Simulation summary

1. Hf in place of one Pt atom 4.6 Å below the Pt(111) surface: r2SCAN+rVV10 on rescaled rev-vdW-DF2 geometries (remark: the same calculation in rev-vdW-DF2 missed its lab check on pure metals) substitution energy (Hf taken from solid Hf, Pt returned to solid Pt) -4.92 eV
2. ZrSi2(021) slab with one Ga atom substituted at the Zr site 4.3 Å below its Si-terminated surface, axes c < a < b: rev-vdW-DF2 (remark: this method missed its lab check on pure metals) substitution energy (Ga taken from gaseous GaH3 minus 3/2 H2, Zr returned to solid Zr) 3.09 eV
3. W_Sc in ScSi(010) (Sc-terminated, top-plane site), axes c < a < b: r2SCAN+rVV10 on rescaled rev-vdW-DF2 geometries (remark: the same calculation in rev-vdW-DF2 missed its lab check on pure metals) substitution energy (W taken from solid W, Sc returned to solid Sc) 2.73 eV
4. Cl in place of one Rh atom 4.0 Å below the Rh(110) surface: rev-vdW-DF2 (remark: this method missed its lab check on pure metals) substitution energy (Cl taken from gaseous HCl minus ½ H2, Rh returned to solid Rh) 3.29 eV, segregation energy (from the like site 5.2 Å deep, negative if this site is favored) -0.01 eV
5. Al substituted at the Nb position in non-crystalline Ni60Nb40, sample mean, one value per site: r2SCAN meta-GGA (remark: not checked against measurements; a learned potential made the glass; only 2 sites gave a value) substitution energy (against bulk Al and bulk Nb) -0.58 eV
6. Al-terminated γ-TiAl(110) with one Ti atom replaced by Mo at a depth of 4.2 Å, reference cell for Miller indices: 4 atoms: rev-vdW-DF2 (remark: this method missed its lab check on pure metals) substitution energy (Mo taken from solid Mo, Ti returned to solid Ti) 0.32 eV
7. substitutional O on one Si site 0.4 Å below the Si-terminated NbSi2(10-12) surface, optimized geometry has O off its nominal site: r2SCAN+rVV10 on rescaled rev-vdW-DF2 geometries (remark: the same calculation in rev-vdW-DF2 missed its lab check on pure metals) substitution energy (O taken from gaseous H2O minus H2, Si returned to solid Si) -0.58 eV, segregation energy (from the like site 4.1 Å deep, negative if this site is favored) -3.24 eV
8. one magnesium atom incorporated in delta-phase Ni2Si at the silicon lattice site 0.6 Å below the (100) surface terminated by nickel, axes chosen so that b < a < c: rev-vdW-DF2 (remark: this method missed its lab check on pure metals; the clean slab may be magnetic) substitution energy (Mg taken from solid Mg, Si returned to solid Si) 1.30 eV